{"formula": "Mo2W2Se7Te", "sg": "P3m1", "xc": "PET-OMAD-S (machine-learned potential)", "remark": "doubtful: it includes the strain energy of another functional's geometry", "energy of formation [eV/atom]": -0.57}
{"formula": "Sb4S3Se3", "sg": "Pmc21", "case": "+3.6% uniaxial strain along [001]", "xc": "PBE+D3(BJ)", "lattice constant a [Å]": 3.898, "lattice constant b [Å]": 11.03, "lattice constant c [Å]": 11.74, "density [g/cm³]": 5.398, "mean distance to the nearest neighbour [Å]": 2.623, "shortest distance from S to its first shell of neighbours [Å]": 2.581}
{"formula": "gold monosulfide", "sg": "Fm-3m", "xc": "DFT (PBEsol)", "bulk modulus [GPa]": 126}
{"formula": "VWS3Te", "sg": "P3m1", "case": "in the unit cell of WMoS3Te", "xc": "DFT-LDA", "calculated band gap [eV]": 0.00}
{"formula": "GeCO4", "sg": "Cc", "xc": "MACE-MPA-0 (machine-learned potential)", "volume [Å³/atom]": 13.1}
{"formula": "InMg6LiO8", "sg": "P4/mmm", "case": "(110) in-plane biaxial strain of +0.75%", "xc": "DFT (PBE)", "remark": "doubtful", "hole mass (harmonic mean over directions) [m_e]": 1.473}
{"formula": "lead zirconate titanate 50/50", "sg": "Amm2", "case": "-2% strain applied along the [010] axis", "xc": "DFT (PBE)", "volume [Å³/atom]": 14.6}
{"formula": "GaAs", "sg": "P63/mmc", "xc": "r2SCAN+D3(BJ)", "density of states within about 0.2 eV of the Fermi level [states/eV per atom]": 0.378, "mean Fermi velocity [10⁵ m/s]": 8.199, "energy relative to the zinc blende structure [meV/atom]": 408.0}
{"formula": "VNbTiN3", "sg": "Imm2", "xc": "SCAN", "density of states within about 0.2 eV of the Fermi level [states/eV per atom]": 0.520}
{"formula": "O3Br", "case": "sheet", "xc": "DFT (PBE)", "electron affinity [eV]": 7.16}
{"formula": "NbTaLi2O6", "sg": "R3", "xc": "PET-OMAD-S (machine-learned potential)", "volume [Å³/atom]": 10.5}
{"formula": "TiSiC2", "sg": "P63mc", "case": "under an applied pressure of 4 GPa", "xc": "DFT (PBEsol)", "volume [Å³/atom]": 11.4}
{"formula": "GaInO3", "sg": "C2/m", "xc": "optB88-vdW", "remark": "doubtful: it includes the strain energy of another functional's geometry", "energy of formation [eV/atom]": -1.84}
{"formula": "GeSiO4", "sg": "Cmmm", "case": "in the unit cell of SnSiO4", "xc": "PBE+U", "hole mass (harmonic mean over directions) [m_e]": 1.493}
{"formula": "GeSi7", "sg": "Amm2", "case": "(100) in-plane biaxial strain of +0.5%", "xc": "optB86b-vdW", "mean electron mass [m_e]": 0.32}
{"formula": "BaCoGaF7", "sg": "C2", "xc": "PBE+U", "net moment [μB/atom]": 0.00}